{"formula": "O dangling bond backed by one Hf near the amorphous HfO2/monolayer WS2 interface", "case": "d_int = 2.0 Å (in a-HfO2, from interface #1)", "xc": "TASK", "remark": "one site in one model; shallow levels aren't counted", "stable charge with the Fermi level at the VBM of monolayer WS2 [e]": 0.00, "stable charge with the Fermi level at the CBM of monolayer WS2 [e]": -1}